When rhombohedral In₆GaAlAs₈ [R3m, no. 160] is calculated with PBEsol, the formation energy is -0.2 eV per atom. We ran AM05 on Ir2PdIn2Ga [I4mm] (remark: doubtful: it includes the strain energy of another functional's geometry) and found that its formation energy is -0.3 eV per atom. We ran PET-MAD-S 1.6 (machine-learned potential) on trigonal Cd₃Hg₃Se₅Te [P3m1, no. 156] and found that its formation energy is -0.5 eV per atom. We ran PET-MAD-S 1.6 (machine-learned potential) on monoclinic AlInGaBSbAs₃ [Pm, no. 6] and found that its formation energy is -0.2 eV per atom. When cubic Al₂ScZn [F4̄3m, no. 216] is calculated with r2SCAN, the formation energy is -0.2 eV per atom. When Pb2Sn2TeSSe2 [Pm] is calculated with r2SCAN, the formation energy is -0.5 eV per atom. We ran PBEsol on tetragonal TlPbI₃ [I4/mcm, no. 140] and found that its formation energy is -0.7 eV per atom. When orthorhombic HfNbN₂ [Pmmn, no. 59] is calculated with HSE06, the formation energy is -1.4 eV per atom. When hexagonal LuIr₂Al₃ [P6/mmm, no. 191] is calculated with BLYP (remark: doubtful: it includes the strain energy of another functional's geometry), the formation energy is -0.8 eV per atom. When tetragonal Zr₃TaV₄Ge₄ [I4mm, no. 107] is calculated with HSE06, the formation energy is -0.8 eV per atom. When Ga2Al2AsP3 [P3m1] is calculated with r2SCAN, the formation energy is -0.6 eV per atom. When orthorhombic In₃As₂N [Cmc2₁, no. 36] is calculated with MACE-MPA-0 (machine-learned potential), the formation energy is -0.1 eV per atom. When VTa4HfC6 [P-3m1] is calculated with r2SCAN, the formation energy is -0.8 eV per atom. We ran MACE-MPA-0 (machine-learned potential) on tetragonal Y₆Pd₂LiZn₃ [I4mm, no. 107] and found that its formation energy is -0.5 eV per atom. When monoclinic BeMg₃SeS₃ [Cm, no. 8] is calculated with r2SCAN, the formation energy is -1.4 eV per atom. When tetragonal W₄GaGe [P4/mmm, no. 123] is calculated with SCAN+rVV10 (remark: doubtful: it includes the strain energy of another functional's geometry), the formation energy is 0.2 eV per atom. When Cs2Pt [Fm-3m] is calculated with PET-MAD-S 1.6+D3(BJ) (machine-learned potential), the formation energy is -0.1 eV per atom. We ran LDA on monoclinic Cd₃Zn₃Te₅Se [Cm, no. 8] (remark: doubtful: it includes the strain energy of another functional's geometry) and found that its formation energy is -0.3 eV per atom. When BeZn3Se3Te [R3m] is calculated with vdW-DF3-opt2, the formation energy is -0.6 eV per atom. When rhombohedral YAuOS [R3̄m, no. 166] is calculated with SevenNet-l3i5 (machine-learned potential), the formation energy is -1.8 eV per atom. We ran PBEsol on tetragonal ScNiRhSi₂ [I4̄m2, no. 119] and found that its formation energy is -0.9 eV per atom. We ran SCAN+rVV10 on Cs2AuI [R3m] and found that its formation energy is -1.1 eV per atom. We ran vdW-DF-cx on Ti3InB4 [Pmmm] (remark: doubtful: it includes the strain energy of another functional's geometry) and found that its formation energy is -0.8 eV per atom. We ran PBEsol on CuGaO2 [I-42d] and found that its formation energy is -1.2 eV per atom.